PBEsol predicts that intermetallic WMoCo6 in P-6m2 ([1-100]–[0001] shear strain: +5.4%) has a density of states within about 0.2 eV of the Fermi level of 0.808 states/eV per atom, a spin polarisation near the Fermi level of -5.57 %, a largest spin moment on one atom of 0.299 μB, an energy relative to the unstrained cell of 13.40 meV/atom and a shear stress of 7.013 GPa.
SCAN predicts that hafnium trialuminide in Pm-3m (using the HfRh3 cell parameters) has a density of states within about 0.2 eV of the Fermi level of 0.379 states/eV per atom.